Calculated properties

## ferroelectric Pca2_1 Hf₀.₅Zr₀.₅O₂(001) film sandwiched between Ti-terminated TiN(111) electrodes under short-circuit conditions, 8 cation planes thick, ordered alloy, rock-salt TiN strained to fit the film, abrupt single-domain model, polarization counted from cubic fluorite, with 1/2 O removed and 1/2 F added for each outermost cation at its top interface, polarized away from the top interface
r²SCAN+rVV10 results
remark: not checked against measurements; the film became distorted at an interface
out-of-plane electric field in the film (negative when opposite to the polarization): -2.9 MV/cm

## amorphous In-Zn oxide (In:Zn = 1:2), Zn atom (bonded to 4 O; 2.63 Å from the defect) at interstitial H (charge +1; as a hydroxyl; nearest metals Zn at 2.3 Å, Zn at 2.4 Å, Zn at 2.6 Å, Zn at 2.6 Å and Zn at 2.6 Å)
LAK on r²SCAN geometries results
remark: such values missed their lab check; a learned potential made the glass
nuclear quadrupole coupling constant C_Q of ⁶⁷Zn: 21.0 MHz

## Nb_6 on unpassivated Si(100) p(2×2) (buckled-dimer reconstruction), lowest form found, unreacted with the surface
HSE06+D3(BJ)//r²SCAN+rVV10 results
remark: the same calculation in r2SCAN+rVV10 missed its lab check; an atom lies within the surface; the intact adatom is only metastable; rests on an intact structure that is metastable against reacting with the surface; the flat form isn't level
cluster binding energy per atom vs. separated adatoms on the surface (positive = bound): 0.71 eV

## wurtzite-structure AlN with 8.33% of its cation sites occupied by Fe, stress-free, one quasi-random Al44Fe4N48 cell, uniform polarization reversal through the layered hexagonal structure
r²SCAN+rVV10 results
remark: an electronic state is unsure
average anion displacement relative to the cations: 1.181 Å
path-averaged effective charge of an anion: -2.97 e

## Si-O bond-breaking step in wet etching of low-k SiCOH (modeled by the Si(CH₃)(OH)₂-OSiH₃ cluster) by aqueous HF₂⁻, 4 further explicit waters, etchant at 1 mol/L, associative path
PBE0-D3(BJ)/SMD//B3LYP-D4 results
remark: this method missed its lab check; the change with temperature is unreliable
log₁₀(k_TST/s⁻¹) per bond (80 °C, [etchant] = 1 M): 2.8

## monoclinic hafnium dioxide, substitutional Lu on the Hf site, charge +1, spin 1, about C1 symmetry, nucleus: O with 3 Hf at 2.05 to 2.17 Å, 3.86 Å from the atom with the most spin
r²SCAN on HSE06 geometries results
remark: a lower, rearranged state exists
¹⁷O C_Q: -2.51 MHz
spin-up minus spin-down electron count in the atom's Voronoi cell: 0.157 electrons

## Si–O bond cleavage in the silicon oxynitride cluster model Si(OH)₃-OSi(NH₂)₃ by H₃PO₄ in aqueous solution, 3 further explicit waters, etchant at 1 mol/L, associative path
LC-ωPBE-D3(BJ)/SMD//B3LYP-D4 results
remark: this method missed its lab check
free energy of the pre-reaction complex with respect to the isolated reactants at 25 °C: -25.4 kJ/mol
ΔG‡(TS1) vs. separated reactants (Si–O formation, 25 °C): 20.9 kJ/mol
free energy ΔG of the reaction intermediate referenced to infinitely separated reactants (adduct, 25 °C): 5.6 kJ/mol
Gibbs free energy of TS2 (Si–O bond cleavage with 2 H transfers) relative to the separated reactants at 25 °C: 36.2 kJ/mol
ΔG_PC relative to isolated reactants (T = 25 °C): -15.8 kJ/mol

## monoclinic ordered Sc₀.₁₂₅Al₀.₈₇₅N [No. 8], substitutional Mn on the Sc site, an ordered alloy
DD-RSH-CAM results
distance between Mn and its nearest neighbor N in the 0 charge state: 1.91 Å
displacement of Mn from the lattice site in charge state 0: 0.04 Å
distance between Mn and its nearest neighbor N in the -1 charge state: 2.06 Å
displacement of Mn from the lattice site in charge state -1: 0.06 Å

## 2H-molybdenum(IV) sulfide [No. 194], substitutional C on the S site neighboring substitutional C on the S site, 2H polytype, at the measured lattice, charge -1, D3h symmetry
r²SCAN results
C–C bond length at the defect: 1.682 Å
total spin magnetic moment: 1 μ_B

## bare GaAs(110), C atom (bonded to H and 2 C; one of 3 alike) of intact adsorbed pyridine, coverage 0.74 per nm²
r²SCAN ΔSCF on r²SCAN+rVV10 geometries results
remark: not checked against measurements; less sure, as electrons probably drifted into a level that the hole pulls down
C 1s core-electron binding-energy shift relative to C bonded to H and 2 C in pyridine vapor, mean over 3 such atoms: -0.44 eV
final-state (screening) part of the C 1s shift (relative to C bonded to H and 2 C in gaseous pyridine, a mean over 3 such atoms): -1.83 eV

## aqueous [Cu(C6H6NO6)(H2O)2]⁻, octahedral, doublet, ligand bound by 1 amine N and 3 carboxyl O; ligand, in any protonation state: nitrilotriacetate
ωB97M-V/SMD//B3LYP-D4 with no outer waters results
IAO charge on Cu: 1.38 e
intrinsic atomic orbital charge on the nitrilotriacetate ligand: -2.50 e
average intrinsic atomic orbital (IAO) charge per coordinated water molecule: 0.06 e
maximum hydrogen IAO charge: 0.438 e
Cu spin population: 0.73

## RuCp2 adsorbed on hydroxylated tetragonal SrTiO3(001), SrO-ended, with 3.3 OH that bridge two Sr and 3.3 lattice OH per nm², coverage 0.83 per nm², intact
ωB97M-V//r²SCAN+rVV10 results
remark: not checked against measurements; the real surface's reconstruction is left out; the surface is metastable, as it has a lower form
adsorbate binding energy E_b (more negative = stronger binding): -0.86 eV

## amorphous gallium-zinc oxide (2:1 Ga:Zn), O atom (bonded to 2 Ga and 1 Zn; 3.47 Å from the defect) at an O vacancy (charge +2; the missing O was bonded to 2 Ga and 1 Zn; nearest metals Zn at 2.6 Å, Zn at 3.0 Å, Ga at 3.1 Å, Ga at 3.2 Å and Ga at 3.6 Å)
HSE06 on r²SCAN geometries results
remark: such values missed their lab check; a learned potential made the glass
¹⁷O C_Q: 5.46 MHz

## monoclinic gallia, substitutional Cl on the O site neighboring substitutional Be on the Ga site, charge 0, on the Ga site with 4 O at 1.84 to 1.87 Å and the O site with 3 Ga at 1.84 to 1.94 Å, atom: Be with 3 O at 1.59 to 1.63 Å and 1 Cl at 2.21 Å, part of the defect
HSE06 ΔSCF on r²SCAN geometries results
remark: such values missed their lab check, which had only other elements
Be 1s core-level binding energy shift relative to substitutional Be on the Ga site in charge state -1: 0.57 eV

## Ti substituting for Al at the coincidence interface of Al-terminated θ-CuAl2(001) with two sheets of graphene, one solute atom per 1.08 nm², matched at 3:20 surface cells, rotated by 15°, graphene strained by 3.5% and -0.4%
r²SCAN+rVV10 results
remark: the same calculation in r2SCAN missed its lab check; an idealized interface, with no sites tried inside the graphene
Rice-Wang ΔW_sep per solute, solute retained on the cleaved CuAl₂ surface (< 0 embrittling): -0.02 eV
segregation-induced change in W_sep per unit area (solute staying on the CuAl₂ fracture surface): 0.00 J/m^2

## α-quartz SiO2 [P3221], C on Si's site next to a vacancy of O, net spin 0 μB at charge -2 and 1 μB at charge -3, in a metastable form at charge -2
DD-r²SCAN results
remark: it has rearranged away from the named sites; an unsure charge correction; one vibration describes it poorly; from an extrapolated curve; such barriers missed their lab check, and real ones can be far lower
Marcus electron-capture barrier, q = -2: 0.37 eV

## the reaction NiCp(NO)* + H* → Ni(NO)* + CpH* on Ni/Si-terminated NiSi(010) (axes b < a < c)
harmonic transition-state theory on RPBE//rev-vdW-DF2 results
remark: the path may rise further; only an estimate, as no saddle converged
log10 of the forward reaction rate per site in s⁻¹ at unit coverages and 200 °C: -0.8
log10 of the forward reaction rate per site in s⁻¹ at unit coverages and 300 °C: 1.5
log10 of the forward reaction rate per site in s⁻¹ at unit coverages and 400 °C: 3.2
log10 k_b (s⁻¹ per site, unit coverages) at 300 °C: 1.8

## amorphous In-Ga-Zn oxide (In:Ga:Zn = 5:1:6), O atom (bonded to 4 Zn; 3.61 Å from the defect) at interstitial H (charge -1; as H on metal; nearest metals Zn at 1.7 Å, In at 1.9 Å, Zn at 2.2 Å, Zn at 3.3 Å and Zn at 3.3 Å)
r²SCAN results
remark: not checked against measurements; a learned potential made the glass; usually not the lowest form at this charge; without the cell's charged background, about 0.2 eV higher per unit of positive charge; with the core hole its sign may differ
O 1s binding energy shift in the initial-state approximation, relative to the O mean in the pristine film: 0.14 eV
initial-state chemical shift of the O 1s XPS binding energy from the same atom's defect-free value: 0.05 eV

## amorphous Ga-Zn oxide (Ga:Zn = 1:1), Ga atom (bonded to 4 O at 1.82 to 1.90 Å) (the lower in coupling of 2 such), defect-free, quenched sample 7
LAK on r²SCAN geometries results
remark: such values missed their lab check; a learned potential made the glass
gallium-71 quadrupolar coupling C_Q: 21.8 MHz

## hydrolytic cleavage of the silicon–oxygen bond of the SiO₂ model compound Si(OH)₃-OSi(OH)₃ by H₃O⁺ in aqueous acid, 6 further explicit waters, etchant at 1 mol/L, associative path
r²SCAN-D4/SMD//B3LYP-D4 results
remark: this method missed its lab check; the change with temperature is unreliable; a lower path may exist; probably too high, as the hydronium must stay beside the bond
log₁₀(k_TST/s⁻¹) per bond (80 °C, [etchant] = 1 M): 0.9
log₁₀(k_TST/s⁻¹) per bond (160 °C, [etchant] = 1 M): 1.2

## Si–Si bond scission by aqueous OH⁻ in SiF₃-Si(GeH₃)₃ (SiGe cluster model), 3 further explicit waters, etchant at 1 mol/L, associative path
PBE0-D3(BJ)/SMD//B3LYP-D4 results
remark: this method missed its lab check
ΔG‡(25 °C, largest rise from reactants or any earlier minimum): 57.2 kJ/mol
log₁₀(k_TST/s⁻¹) per bond (25 °C, [etchant] = 1 M): 2.8

## amorphous In-Ga-Zn oxide (In:Ga:Zn = 5:1:3), O atom (bonded to 4 In at 2.14 to 2.38 Å), defect-free, quenched sample 5
r²SCAN with semicore states results
remark: such values missed their lab check; a learned potential made the glass
¹⁷O C_Q: 1.37 MHz

## TiSi2 [Fddd], interstitial Re
optB86b-vdW on r²SCAN geometries results
remark: not checked against measurements; it pushes an atom of Ti off its site
dissolution energy of Re, referenced to bulk Re: 2.90 eV

## monoclinic ZrO2 [P21/c], Ge on Zr's site next to Mg on Zr's site, charge -1, spin 1/2, about C1 symmetry, nucleus: Zr with 7 O at 2.05 to 2.31 Å, 3.64 Å from the atom with the most spin
DD-PBE0 on HSE06 geometries results
remark: this charge is never the stable one
C_Q(⁹¹Zr): -30.5 MHz
spin-up minus spin-down electron count in the atom's Voronoi cell: 0.000 electrons

## Al3Sc [Pm-3m], randomly placed interstitial F atoms, 2.9 per 100 lattice sites
LDA on PBEsol geometries results
remark: the interstitials may not be on their most stable site
N(E_F): 0.34 states/(eV atom)

## wurtzite gallium(III) nitride [No. 186], substitutional Rh on the Ga site, charge 0, spin 1, about C3v symmetry
DD-PBE0 on HSE06 geometries results
total gallium spin population: 0.09 electrons
total nitrogen spin population: 0.65 electrons
total rhodium spin population: 1.25 electrons

## SiH₃Cl* → SiH₃* + Cl* on I-precovered, Si-terminated tetragonal MoSi₂(112) (5.6 I/nm²), 1.24 nm² cell
rev-vdW-DF2 results
remark: not checked against measurements; the surface itself rearranges; the search may have missed a lower arrangement of the layer
reaction energy with each species adsorbed separately: 0.12 eV

## β-Si3N4(0001) with 6.0 NH2 and 6.0 NH per nm², etch step (*N)2Si(OH)2 + H2O(g) + H2O(g) → (*N)Si(OH)3 + *NH + H2O(g) (H2O breaking the Si-N back bond, with a second H2O as the proton's relay; once the site has reacted with 1 H2O; the site also has a dative bond to *NH2), 1.50 nm² cell
RPBE//r²SCAN+rVV10 results
remark: not checked against measurements; includes the relief of any strain from the step before; other bonds change too
energy of the separated products relative to the separated reactants: -1.07 eV
energy of reaction from infinitely separated reactants to surface-bound products prior to desorption: -1.44 eV

## 4H-silicon carbide, substitutional vanadium on the Si site neighboring substitutional Cl on the C site, 4H polytype, charge 0, spin 1, on the quasi-cubic site of C and the quasi-cubic site of Si, about Cs symmetry, nucleus: Si with 4 C at 1.85 to 1.93 Å, 2.7 Å from the atom with the most spin
r²SCAN on HSE06 geometries results
remark: the isotropic part lacks core polarization
²⁹Si isotropic hyperfine coupling constant: -17.3 MHz
²⁹Si anisotropic HFCC A_aniso (A∥ = A_iso + 2A_aniso): -0.73 MHz

## Sc,Cl-codoped polar orthorhombic Hf₀.₅Zr₀.₅O₂ (Pca2₁) with Sc on 6.25% of cation sites and Cl on 3.12% of anion sites, stress-free, one quasi-random Hf15Zr15Sc2O62Cl2 cell, uniform polarization reversal through the tetragonal structure
r²SCAN+rVV10 results
remark: the tetragonal structure is distorted
saddle-point volume per cation site: 34.63 Å³
calculated E_g (at the transition state): 4.31 eV

## AlH3(N(CH3)3) adsorbed on Mo(110) precovered with 2.3 (Cp) per nm², 1.75 nm² cell
rev-vdW-DF2 results
remark: this method missed its lab check on clean surfaces; it may split as it lands; an adsorbed state may be short-lived; the clean surface's cell may differ in width
ΔΔE_ads vs. clean surface (positive = weaker binding): 0.27 eV

## clean (110)-oriented GaSb surface, reaction CCl4(g) → CCl3* + Cl* (dissociative adsorption; CCl3 goes to the Sb atom and Cl to the Ga atom) at two bonded surface atoms (bare Ga and bare Sb), 1.58 nm² cell
r²SCAN+rVV10 results
ΔZPE_ads before reaction: 0.01 eV
ZPE correction to the reaction energy, separated reactants → product: 0.00 eV